{"compound": "humboldtine (FeC2O4·2H2O)", "method": "r²SCAN+U+rVV10", "electron effective mass [m_0]": 3.50}
{"compound": "Ca2YAg2Al7", "space_group": "R-3m", "method": "r2SCAN", "Fermi-level density of states [per eV per atom]": 0.36}
{"compound": "PbY2Br2", "space_group": "R-3m, rhombohedral", "method": "r²SCAN+rVV10 shifted to the HSE06 gap", "n_⊥c (λ = 589 nm)": 1.54, "refractive index n in the crystallographic c direction at λ = 589 nm": 3.54}
{"compound": "Hf5ZrN6", "space_group": "C2/m, monoclinic", "method": "r2SCAN", "per-atom electron population of the occupied Hf(5d) states": 2.4, "DOS-weighted average of E − E_F over occupied Hf 5d states [eV]": -4.82, "per-atom electron population of the occupied Zr(4d) states": 2.6, "DOS-weighted average of E − E_F over occupied Zr 4d states [eV]": -4.07, "per-atom electron population of the occupied N(2p) states": 4.1, "DOS-weighted average of E − E_F over occupied N 2p states [eV]": -5.86}
{"compound": "SrY2Sn9", "space_group": "P4/mmm, tetragonal", "method": "r2SCAN", "bulk modulus K [GPa]": 56}
{"compound": "Rb2IrBr2Cl4", "space_group": "I4/mmm", "method": "r²SCAN+rVV10", "per-atom electron population of the occupied Rb(4p) states": 6.0, "DOS-weighted average of E − E_F over occupied Rb 4p states [eV]": -9.47, "per-atom electron population of the occupied Ir(5d) states": 7.2, "DOS-weighted average of E − E_F over occupied Ir 5d states [eV]": -2.92, "per-atom electron population of the occupied Br(4p) states": 5.3, "DOS-weighted average of E − E_F over occupied Br 4p states [eV]": -2.13}
{"compound": "Ba2YBiO6", "space_group": "C2/m, monoclinic", "method": "r2SCAN", "E_above_hull [meV atom⁻¹]": 0.0, "E_coh [eV atom⁻¹]": 5.43, "calculated density [g/cm3]": 7.00, "E_form (SOC) [eV atom⁻¹]": -2.627}
{"compound": "YPd6Cu", "space_group": "P4/mmm, tetragonal", "method": "r2SCAN", "V_zz(Y) [×10²¹ V/m²]": -0.96, "η_Q(Y)": 0.00, "V_zz(Cu) [×10²¹ V/m²]": -0.61, "η_Q(Cu)": 0.00, "size of the Cu NMR quadrupolar coupling C_Q [MHz]": 3.22, "maximum copper nuclear quadrupole resonance (NQR) frequency [MHz]": 1.61}